| crystal | system | method | remark | result |
|---|---|---|---|---|
| amorphous InGaZnO_x (In/Ga/Zn molar ratio 3/1/1) | O atom (bonded to 1 In and 2 Ga; to 2 In and 1 Ga without the defect; 3.62 Å from the defect) at an O vacancy with one H 2.2 Å away (charge -1; as H on metal; the missing O was bonded to 2 In and 1 Zn; the metals nearest to the vacant site are In at 1.6 Å, Zn at 1.7 Å, In at 2.4 Å, Ga at 3.3 Å and In at 3.5 Å) | r2SCAN | not checked against measurements; a learned potential made the glass; it may ionize in a larger cell; metals trap two of the electrons, and in HSE06 such forms are almost never as stable as charge +1; without the cell's charged background, about 0.2 eV higher per unit of positive charge; with the core hole its sign may differ | initial-state contribution to the O 1s binding energy shift from the average over O atoms in the defect-free film 0.22 eV; ΔEB(O 1s, initial state) with respect to the same site in the defect-free cell -0.06 eV |
| amorphous InGaZnO4 | O atom (bonded to 1 Ga and 2 Zn; 3.11 Å from the defect) at interstitial H (charge -1; as H on metal; nearest metals Ga at 1.7 Å, Zn at 1.7 Å, Zn at 2.7 Å, Ga at 3.3 Å and Ga at 3.3 Å) | r2SCAN | not checked against measurements; a learned potential made the glass; usually not the lowest form at this charge; includes a lasting rearrangement of the glass; without the cell's charged background, about 0.2 eV higher per unit of positive charge; with the core hole its sign may differ | initial-state contribution to the O 1s binding energy shift from the average over O atoms in the defect-free film 0.04 eV; ΔEB(O 1s, initial state) with respect to the same site in the defect-free cell -0.10 eV |
| amorphous InGaZnO_x (In/Ga/Zn molar ratio 2/1/3) | O vacancy (charge +2) | r2SCAN | not checked against measurements; a learned potential made the glass; without the cell's charged background, about 0.2 eV higher per unit of positive charge; with the core hole its sign may differ; some sites include a lasting rearrangement of the glass | initial-state O 1s ⟨EB(with defect) − EB(without defect)⟩ over the same O atoms within 4 Å of the defect (average of 30 sites) 0.18 eV; initial-state O 1s BE shift (avg. over O within 4 Å of the defect vs. same atoms without it, min. of 30 sites) -0.25 eV; initial-state O 1s ⟨EB(with defect) − EB(without defect)⟩ over the same O atoms within 4 Å of the defect (maximum of 30 sites) 0.43 eV |
| amorphous oxide of Ga and Zn in the atomic ratio 5:1 | O atom (bonded to 2 Ga and 1 Zn; 3.76 Å from the defect) at interstitial H (charge +1; as a hydroxyl; nearest metals Ga at 2.4 Å, Ga at 2.5 Å, Ga at 2.7 Å, Ga at 3.1 Å and Ga at 3.4 Å) | r2SCAN | not checked against measurements; a learned potential made the glass; includes a lasting rearrangement of the glass; without the cell's charged background, about 0.2 eV higher per unit of positive charge; with the core hole its sign may differ | initial-state contribution to the O 1s binding energy shift from the average over O atoms in the defect-free film 0.14 eV; ΔEB(O 1s, initial state) with respect to the same site in the defect-free cell 0.13 eV |
| amorphous oxide of Ga and Zn in the atomic ratio 2:1 | O atom (neighbours Ga at 1.91 Å (which has 4 O), Zn at 1.96 Å (4 O), Zn at 1.99 Å (4 O), Ga at 2.06 Å (4 O); 2.86 Å from the defect) at interstitial H (charge -1; as H on metal; nearest metals Ga at 1.6 Å, Zn at 2.1 Å, Ga at 2.3 Å, Ga at 2.9 Å and Ga at 3.1 Å) | r2SCAN | not checked against measurements; a learned potential made the glass; usually not the lowest form at this charge; includes a lasting rearrangement of the glass; without the cell's charged background, about 0.2 eV higher per unit of positive charge; with the core hole its sign may differ | initial-state contribution to the O 1s binding energy shift from the average over O atoms in the defect-free film 0.09 eV; ΔEB(O 1s, initial state) with respect to the same site in the defect-free cell 0.71 eV |
| amorphous Ga-Zn oxide (Ga:Zn = 1:2) | O atom (bonded to 3 Ga; 2.47 Å from the defect) at an O vacancy with one H 3.8 Å away (charge -1; as H on metal; the missing O was bonded to 2 Ga and 1 Zn; the metals nearest to the vacant site are Zn at 1.7 Å, Ga at 1.8 Å, Zn at 2.1 Å, Zn at 2.4 Å and Zn at 2.8 Å) | r2SCAN | not checked against measurements; a learned potential made the glass; metals trap two of the electrons, and in HSE06 such forms are almost never as stable as charge +1; without the cell's charged background, about 0.2 eV higher per unit of positive charge; with the core hole its sign may differ | initial-state contribution to the O 1s binding energy shift from the average over O atoms in the defect-free film 0.34 eV; ΔEB(O 1s, initial state) with respect to the same site in the defect-free cell 0.25 eV |
| amorphous Ga2O3 | O atom (bonded to 3 Ga; 2.59 Å from the defect) at an O vacancy holding two H (charge +2; as one H on metal and a hydroxyl; the missing O was bonded to 3 Ga; nearest metals Ga at 1.9 Å, Ga at 2.3 Å, Ga at 2.5 Å, Ga at 2.7 Å and Ga at 2.9 Å) | r2SCAN | not checked against measurements; a learned potential made the glass; without the cell's charged background, about 0.2 eV higher per unit of positive charge; with the core hole its sign may differ | initial-state contribution to the O 1s binding energy shift from the average over O atoms in the defect-free film 0.80 eV; ΔEB(O 1s, initial state) with respect to the same site in the defect-free cell 0.50 eV |
| amorphous InGaZnO_x (In/Ga/Zn molar ratio 1/1/4) | O atom (bonded to 2 Ga and 2 Zn; to 2 Ga and 1 Zn without the defect; 3.45 Å from the defect) at an O vacancy holding one H (charge +1; as H on metal; the missing O was bonded to 2 Ga and 2 Zn; nearest metals Ga at 1.8 Å, Ga at 1.9 Å, Zn at 2.5 Å, Zn at 2.7 Å and Zn at 3.3 Å) | r2SCAN | not checked against measurements; a learned potential made the glass; includes a lasting rearrangement of the glass; without the cell's charged background, about 0.2 eV higher per unit of positive charge; with the core hole its sign may differ | initial-state contribution to the O 1s binding energy shift from the average over O atoms in the defect-free film 0.44 eV; ΔEB(O 1s, initial state) with respect to the same site in the defect-free cell 0.06 eV |
| amorphous Ga-Zn oxide (Ga:Zn = 1:5) | O atom (bonded to 4 Zn; 2.76 Å from the defect) at interstitial H (charge -1; as H on metal; nearest metals Zn at 1.7 Å, Ga at 1.8 Å, Zn at 2.2 Å, Zn at 3.0 Å and Zn at 3.1 Å) | r2SCAN | not checked against measurements; a learned potential made the glass; usually not the lowest form at this charge; without the cell's charged background, about 0.2 eV higher per unit of positive charge; with the core hole its sign may differ | initial-state contribution to the O 1s binding energy shift from the average over O atoms in the defect-free film 0.01 eV; ΔEB(O 1s, initial state) with respect to the same site in the defect-free cell -0.17 eV |
| amorphous In-Ga-Zn oxide (In:Ga:Zn = 2:3:1) | O atom (bonded to 1 In, 1 Ga and 2 Zn; 3.93 Å from the defect) at interstitial H (charge -1; as H on metal; nearest metals In at 1.9 Å, In at 2.0 Å, Ga at 3.0 Å, Ga at 3.2 Å and In at 3.4 Å) | r2SCAN | not checked against measurements; a learned potential made the glass; the structure isn't a minimum in HSE06; usually not the lowest form at this charge; without the cell's charged background, about 0.2 eV higher per unit of positive charge; with the core hole its sign may differ | initial-state contribution to the O 1s binding energy shift from the average over O atoms in the defect-free film -0.36 eV; ΔEB(O 1s, initial state) with respect to the same site in the defect-free cell -0.25 eV |
| amorphous In-Zn oxide (In:Zn = 1:2) | O atom (bonded to 3 In and 1 Zn; 3.90 Å from the defect) at interstitial H (charge +1; as a hydroxyl; nearest metals Zn at 2.4 Å, Zn at 2.4 Å, Zn at 2.5 Å, Zn at 2.6 Å and In at 2.8 Å) | r2SCAN | not checked against measurements; a learned potential made the glass; without the cell's charged background, about 0.2 eV higher per unit of positive charge; with the core hole its sign may differ | initial-state contribution to the O 1s binding energy shift from the average over O atoms in the defect-free film 0.31 eV; ΔEB(O 1s, initial state) with respect to the same site in the defect-free cell 0.00 eV |
| amorphous oxide of In and Zn in the atomic ratio 2:1 | O atom (bonded to 1 In and 3 Zn; to 2 In and 2 Zn without the defect; 3.66 Å from the defect) at an O vacancy holding one H (charge -1; as H on metal; the missing O was bonded to 3 In; nearest metals In at 1.7 Å, In at 2.3 Å, In at 2.5 Å, In at 3.0 Å and In at 3.0 Å) | r2SCAN | not checked against measurements; a learned potential made the glass; the structure isn't a minimum in HSE06; it may ionize in a larger cell; metals trap two of the electrons, and in HSE06 such forms are almost never as stable as charge +1; without the cell's charged background, about 0.2 eV higher per unit of positive charge; with the core hole its sign may differ | initial-state contribution to the O 1s binding energy shift from the average over O atoms in the defect-free film -0.41 eV; ΔEB(O 1s, initial state) with respect to the same site in the defect-free cell -0.28 eV |
| amorphous InGaZnO_x (In/Ga/Zn molar ratio 4/1/1) | O atom (bonded to 3 In; 3.10 Å from the defect) at an O vacancy holding one H (charge -1; as H on metal; the missing O was bonded to 4 In; nearest metals In at 1.9 Å, In at 1.9 Å, In at 2.2 Å, In at 2.7 Å and In at 3.9 Å) | r2SCAN | not checked against measurements; a learned potential made the glass; it may ionize in a larger cell; metals trap two of the electrons, and in HSE06 such forms are almost never as stable as charge +1; without the cell's charged background, about 0.2 eV higher per unit of positive charge; with the core hole its sign may differ | initial-state contribution to the O 1s binding energy shift from the average over O atoms in the defect-free film -0.49 eV; ΔEB(O 1s, initial state) with respect to the same site in the defect-free cell 0.06 eV |
| amorphous InGaZnO_x (In/Ga/Zn molar ratio 1/3/2) | O atom (bonded to 1 Ga and 2 Zn; to 1 In, 1 Ga and 2 Zn without the defect; 2.88 Å from the defect) at an O vacancy (charge 0; the missing O was bonded to 1 In, 1 Ga and 2 Zn; nearest metals In at 1.5 Å, Zn at 1.8 Å, Ga at 2.0 Å, Zn at 2.5 Å and Ga at 3.6 Å) | r2SCAN | not checked against measurements; a learned potential made the glass; with the core hole its sign may differ | initial-state contribution to the O 1s binding energy shift from the average over O atoms in the defect-free film -0.07 eV; ΔEB(O 1s, initial state) with respect to the same site in the defect-free cell 0.11 eV |
| amorphous InGaZnO_x (In/Ga/Zn molar ratio 3/2/1) | O atom (bonded to 1 In and 2 Ga; 3.82 Å from the defect) at an O vacancy holding one H (charge +1; as H on metal; the missing O was bonded to 1 In, 1 Ga and 1 Zn; nearest metals Ga at 1.7 Å, In at 2.0 Å, Zn at 3.2 Å, Ga at 3.2 Å and In at 3.7 Å) | r2SCAN | not checked against measurements; a learned potential made the glass; includes a lasting rearrangement of the glass; without the cell's charged background, about 0.2 eV higher per unit of positive charge; with the core hole its sign may differ | initial-state contribution to the O 1s binding energy shift from the average over O atoms in the defect-free film 0.24 eV; ΔEB(O 1s, initial state) with respect to the same site in the defect-free cell 0.04 eV |
| amorphous In-Ga oxide (In:Ga = 1:1) | O atom (bonded to 1 In and 2 Ga; 3.45 Å from the defect) at interstitial H (charge +1; as a hydroxyl; nearest metals In at 2.5 Å, Ga at 2.7 Å, In at 2.7 Å, In at 2.8 Å and Ga at 2.9 Å) | r2SCAN | not checked against measurements; a learned potential made the glass; without the cell's charged background, about 0.2 eV higher per unit of positive charge; with the core hole its sign may differ | initial-state contribution to the O 1s binding energy shift from the average over O atoms in the defect-free film -0.02 eV; ΔEB(O 1s, initial state) with respect to the same site in the defect-free cell 0.01 eV |
| amorphous oxide of In and Ga in the atomic ratio 1:5 | O atom (bonded to 1 In and 2 Ga; 3.24 Å from the defect) at interstitial H (charge +1; as a hydroxyl; nearest metals Ga at 2.3 Å, Ga at 2.5 Å, In at 2.8 Å, Ga at 2.8 Å and In at 3.3 Å) | r2SCAN | not checked against measurements; a learned potential made the glass; includes a lasting rearrangement of the glass; without the cell's charged background, about 0.2 eV higher per unit of positive charge; with the core hole its sign may differ | initial-state contribution to the O 1s binding energy shift from the average over O atoms in the defect-free film 0.28 eV; ΔEB(O 1s, initial state) with respect to the same site in the defect-free cell -0.07 eV |
| amorphous InGaZnO_x (In/Ga/Zn molar ratio 1/4/1) | O atom (bonded to 1 In, 2 Ga and 1 Zn; 3.16 Å from the defect) at an O vacancy holding one H (charge +1; as H on metal; the missing O was bonded to 1 In and 2 Ga; nearest metals Ga at 1.8 Å, Ga at 1.9 Å, In at 2.4 Å, Ga at 3.2 Å and Ga at 3.5 Å) | r2SCAN | not checked against measurements; a learned potential made the glass; without the cell's charged background, about 0.2 eV higher per unit of positive charge; with the core hole its sign may differ | initial-state contribution to the O 1s binding energy shift from the average over O atoms in the defect-free film 0.49 eV; ΔEB(O 1s, initial state) with respect to the same site in the defect-free cell 0.15 eV |
| amorphous InGaZnO_x (In/Ga/Zn molar ratio 1/2/1) | O atom (bonded to 2 Ga and 2 Zn; to 2 Ga and 1 Zn without the defect; 2.58 Å from the defect) at an O vacancy holding two H (charge +2; as one H on metal and a hydroxyl; the missing O was bonded to 2 Ga and 1 Zn; nearest metals Ga at 1.7 Å, Zn at 2.1 Å, Ga at 2.9 Å, Ga at 3.1 Å and Zn at 3.3 Å) | r2SCAN | not checked against measurements; a learned potential made the glass; includes a lasting rearrangement of the glass; without the cell's charged background, about 0.2 eV higher per unit of positive charge; with the core hole its sign may differ | initial-state contribution to the O 1s binding energy shift from the average over O atoms in the defect-free film 1.08 eV; ΔEB(O 1s, initial state) with respect to the same site in the defect-free cell 1.20 eV |
| amorphous oxide of Ga and Zn in the atomic ratio 1:1 | O atom (of a hydroxyl; neighbours Zn at 1.99 Å (which has 4 O), Zn at 2.01 Å (4 O), Zn at 2.04 Å (4 O); H at 1.028 Å; 1.03 Å from the defect) at interstitial H (charge -1; as a hydroxyl; nearest metals Zn at 2.2 Å, Zn at 2.3 Å, Zn at 2.4 Å, Zn at 2.5 Å and Zn at 2.8 Å) | r2SCAN | not checked against measurements; a learned potential made the glass; metals trap two of the electrons; includes a lasting rearrangement of the glass; without the cell's charged background, about 0.2 eV higher per unit of positive charge; with the core hole its sign may differ | initial-state contribution to the O 1s binding energy shift from the average over O atoms in the defect-free film 0.99 eV; ΔEB(O 1s, initial state) with respect to the same site in the defect-free cell 0.57 eV |
| amorphous oxide of In and Ga in the atomic ratio 2:1 | O atom (bonded to 3 In and 1 Ga; 3.20 Å from the defect) at an O vacancy with one H 4.4 Å away (charge +1; as H on metal; the missing O was bonded to 1 In and 2 Ga; the metals nearest to the vacant site are Ga at 2.1 Å, Ga at 2.5 Å, In at 2.7 Å, In at 3.1 Å and Ga at 3.2 Å) | r2SCAN | not checked against measurements; a learned potential made the glass; without the cell's charged background, about 0.2 eV higher per unit of positive charge; with the core hole its sign may differ | initial-state contribution to the O 1s binding energy shift from the average over O atoms in the defect-free film 0.33 eV; ΔEB(O 1s, initial state) with respect to the same site in the defect-free cell 0.26 eV |
| amorphous oxide of In and Zn in the atomic ratio 1:3 | O atom (bonded to 3 In and 1 Zn; 2.88 Å from the defect) at an O vacancy holding one H (charge -1; as H on metal; the missing O was bonded to 2 In and 2 Zn; nearest metals Zn at 1.9 Å, In at 1.9 Å, Zn at 2.1 Å, In at 2.4 Å and Zn at 2.7 Å) | r2SCAN | not checked against measurements; a learned potential made the glass; it may ionize in a larger cell; metals trap two of the electrons, and in HSE06 such forms are almost never as stable as charge +1; without the cell's charged background, about 0.2 eV higher per unit of positive charge; with the core hole its sign may differ | initial-state contribution to the O 1s binding energy shift from the average over O atoms in the defect-free film 0.05 eV; ΔEB(O 1s, initial state) with respect to the same site in the defect-free cell 0.03 eV |
| amorphous InGaZnO_x (In/Ga/Zn molar ratio 2/1/1) | O atom (neighbours Ga at 1.82 Å (which has 4 O), In at 2.25 Å (6 O), In at 2.31 Å (6 O), In at 2.39 Å (6 O); 2.19 Å from the defect) at an O vacancy (charge +2; the missing O was bonded to 2 In and 1 Ga; nearest metals In at 2.0 Å, In at 2.3 Å, Ga at 2.5 Å, In at 3.1 Å and In at 3.4 Å) | r2SCAN | not checked against measurements; a learned potential made the glass; includes a lasting rearrangement of the glass; without the cell's charged background, about 0.2 eV higher per unit of positive charge; with the core hole its sign may differ | initial-state contribution to the O 1s binding energy shift from the average over O atoms in the defect-free film 0.74 eV; ΔEB(O 1s, initial state) with respect to the same site in the defect-free cell 0.59 eV |
| amorphous oxide of In and Ga in the atomic ratio 1:2 | O atom (bonded to 1 In and 3 Ga; 2.72 Å from the defect) at an O vacancy holding two H (charge 0; as two H on metals; the missing O was bonded to 2 In and 1 Ga; nearest metals Ga at 1.9 Å, Ga at 2.7 Å, In at 2.9 Å, Ga at 3.2 Å and In at 3.3 Å) | r2SCAN | not checked against measurements; a learned potential made the glass; with the core hole its sign may differ | initial-state contribution to the O 1s binding energy shift from the average over O atoms in the defect-free film 0.49 eV; ΔEB(O 1s, initial state) with respect to the same site in the defect-free cell -0.22 eV |
| amorphous In-Zn oxide (In:Zn = 5:1) | O atom (bonded to 4 In; 3.12 Å from the defect) at an O vacancy (charge 0; the missing O was bonded to 3 In and 1 Zn; nearest metals In at 2.0 Å, In at 2.2 Å, In at 2.5 Å, Zn at 3.3 Å and In at 3.5 Å) | r2SCAN | not checked against measurements; a learned potential made the glass; it may ionize in a larger cell; with the core hole its sign may differ | initial-state contribution to the O 1s binding energy shift from the average over O atoms in the defect-free film 0.41 eV; ΔEB(O 1s, initial state) with respect to the same site in the defect-free cell -0.06 eV |
| amorphous InGaZnO_x (In/Ga/Zn molar ratio 2/1/2) | O atom (bonded to 1 In and 3 Zn; 3.07 Å from the defect) at an O vacancy with one H 3.2 Å away (charge -1; as H on metal; the missing O was bonded to 1 In, 1 Ga and 2 Zn; the metals nearest to the vacant site are Ga at 1.5 Å, In at 1.9 Å, Zn at 2.2 Å, In at 3.0 Å and In at 3.6 Å) | r2SCAN | not checked against measurements; a learned potential made the glass; metals trap two of the electrons, and in HSE06 such forms are almost never as stable as charge +1; without the cell's charged background, about 0.2 eV higher per unit of positive charge; with the core hole its sign may differ | initial-state contribution to the O 1s binding energy shift from the average over O atoms in the defect-free film 0.09 eV; ΔEB(O 1s, initial state) with respect to the same site in the defect-free cell -0.08 eV |
| amorphous In-Ga-Zn oxide (In:Ga:Zn = 5:1:6) | O atom (bonded to 1 In, 1 Ga and 2 Zn; 3.38 Å from the defect) at an O vacancy holding one H (charge -1; as H on metal; the missing O was bonded to 4 Zn; nearest metals Zn at 1.8 Å, Zn at 1.9 Å, Zn at 2.1 Å, Zn at 2.1 Å and Ga at 3.5 Å) | r2SCAN | not checked against measurements; a learned potential made the glass; it may ionize in a larger cell; metals trap two of the electrons, and in HSE06 such forms are almost never as stable as charge +1; without the cell's charged background, about 0.2 eV higher per unit of positive charge; with the core hole its sign may differ | initial-state contribution to the O 1s binding energy shift from the average over O atoms in the defect-free film -0.19 eV; ΔEB(O 1s, initial state) with respect to the same site in the defect-free cell -0.06 eV |
| amorphous oxide of In and Ga in the atomic ratio 3:1 | O atom (neighbours Ga at 1.96 Å (which has 4 O), Ga at 1.97 Å (4 O), In at 2.17 Å (4 O); 2.24 Å from the defect) at an O vacancy (charge +2; the missing O was bonded to 3 In and 1 Ga; nearest metals Ga at 2.0 Å, In at 2.3 Å, In at 2.7 Å, In at 2.8 Å and In at 3.1 Å) | r2SCAN | not checked against measurements; a learned potential made the glass; without the cell's charged background, about 0.2 eV higher per unit of positive charge; with the core hole its sign may differ | initial-state contribution to the O 1s binding energy shift from the average over O atoms in the defect-free film 1.11 eV; ΔEB(O 1s, initial state) with respect to the same site in the defect-free cell 0.86 eV |
| amorphous In-Ga-Zn oxide (In:Ga:Zn = 10:1:1) | O atom (bonded to 2 In and 1 Zn; 3.93 Å from the defect) at an O vacancy holding one H (charge -1; as H on metal; the missing O was bonded to 4 In; nearest metals In at 2.0 Å, In at 2.5 Å, In at 2.5 Å, Ga at 2.7 Å and In at 3.2 Å) | r2SCAN | not checked against measurements; a learned potential made the glass; it may ionize in a larger cell; metals trap two of the electrons, and in HSE06 such forms are almost never as stable as charge +1; includes a lasting rearrangement of the glass; without the cell's charged background, about 0.2 eV higher per unit of positive charge; with the core hole its sign may differ | initial-state contribution to the O 1s binding energy shift from the average over O atoms in the defect-free film 0.05 eV; ΔEB(O 1s, initial state) with respect to the same site in the defect-free cell 0.03 eV |